Calculated properties

intermetallic AgAl₅ (space group P3m1), neutral interstitial Al, supercell size: 48 atoms
functional: PBEsol
N(E) within ~0.4 eV of EF: 0.381 states/eV per atom

intermetallic TiHg, (101) thin film, thickness t ≈ 14 Å
functional: r2SCAN
calculated VBM–CBM gap: 0.00 eV

D019 Ni₃In(101̄0) slab, 9.1 Å thick film
functional: HSE06
remark: doubtful: it includes the strain energy of another functional's geometry
surface energy σ: 1.09 J m⁻²

strontium calcium germanide (SrCaGe) (space group P4/nmm), (1 0 0) face, 17.1 Å thick film
functional: r2SCAN
calculated Eg^dir: 0.495 eV

magnesium cadmium telluride (MgCd₃Te₄) (space group Cm), (0 1 0) face, 4.6 Å thick film
functional: HSE06
calculated Eg^dir: 3.201 eV

tantalum nitride (TaN) (space group I4₁md), (1 1 0) face, 9.2 Å thick film
functional: PBEsol
ionization potential (IP): 3.19 eV

scandium zinc cadmium silicide (Sc₆ZnCd₄Si) (space group Amm2)
functional: MACE-MPA-0 (machine-learned potential)
polycrystalline transverse sound velocity: 2.281 km s⁻¹
ΘD (elastic): 275.8 K

titanium indium nitride (Ti₂In₂N) (space group R3̄m), (101̄1) face, 10.8 Å thick film
functional: HISS
N(E) within ~0.2 eV of EF: 0.379 states/eV per atom

Rb2VCl5Br (space group I4mm), Ta substituting for V, 1 in 4
functional: r2SCAN
total spin magnetic moment of the cell: 4 Bohr magnetons

intermetallic Au₄Ga₃Sn₃ (space group P3m1)
functional: r2SCAN+SOC
N(E) within ~0.4 eV of EF: 0.325 states/eV per atom

antiperovskite Co₃PdN, Ni-for-Pd substitution, substitution level 1/8
functional: r2SCAN
cell length a: 3.779 Å
average distance from the dopant site to its 12 nearest neighbors: 2.609 Å
relative variation of the volume per atom: -0.840 %

TlMnAsI₆ (space group P312), neutral interstitial As, 27 atoms per supercell, pure elements as reference
functional: LDA
remark: doubtful: it includes the strain energy of another functional's geometry
formation energy E_f: 0.76 eV

BaIr2Ga9 (space group P6/mmm), Ru substituting for Ir, 1 in 4
functional: HSE06
remark: doubtful: it includes the strain energy of another functional's geometry
substitution energy E_sub: 0.31 eV

Ga₂Al₂As₃Sb (space group Cm), Te-for-Sb substitution (site 2 of 2), substitution level 1/6
functional: r2SCAN
substitution energy E_sub: 0.53 eV

wurtzite MgTe (space group P6₃mc), Rh-for-Mg substitution, substitution level 1/18
functional: HSE06
calculated max. energy gap near EF: 1.686 eV
calculated ε(lowest unoccupied) − ε(highest occupied): 1.686 eV
total spin magnetic moment of the cell: 3 Bohr magnetons
largest local magnetic moment (spin contribution): 1.831 Bohr magnetons
experimental value: undoped MgTe (β, wurtzite, P63mc): band gap 3.49 eV (direct)

palladium aluminum silicide (PdAl₄Si) (space group R3̄m)
functional: r2SCAN
volume per atom: 17.4 Å³ per atom

Sr₂SbBr (space group I4₁/amd)
functional: r2SCAN+D4+SOC
heat of formation: -1.81 eV/atom

Ti2Pt3 (space group Cmcm)
functional: SG4
N(E) within ~0.2 eV of EF: 0.642 states/eV per atom

intermetallic La₂PtPd(112̄0) slab (space group R3̄m), 6.3 Å thick film
functional: r2SCAN
surface energy σ: 1.07 J m⁻²

Ge2SnTe4 (space group C2/m), (110) surface, 11.6 Å film
functional: HSE06
remark: doubtful: it includes the strain energy of another functional's geometry
surface energy σ: 0.10 J m⁻²

Ba2MgAu (space group R3m)
functional: PBEsol
N(E) within ~0.2 eV of EF: 0.882 states/eV per atom
mean carrier speed at the Fermi energy: 3.596 10⁵ m/s
isotropic shear modulus μ (Hill approximation): 4.27 GPa
isotropic Young's modulus in the Voigt–Reuss–Hill (VRH) scheme: 11.70 GPa
C11: 29.29 GPa
C12: 23.08 GPa

Pt2Ag5 (space group C2/m), (001) surface, 12.4 Å film
functional: PBEsol
calculated VBM–CBM gap: 0.00 eV

Mn₂GeBr₆ (space group C2/m), atomically thin sheet, 2L
functional: HSE06
remark: doubtful: the result may have an error that comes from the set-up or the analysis
electron band mass: 0.57 m_e

barium magnesium zinc germanide (BaMg₂Zn₂Ge₂) (space group R3̄m)
functional: vdW-DF-cx
N(E) within ~0.2 eV of EF: 0.248 states/eV per atom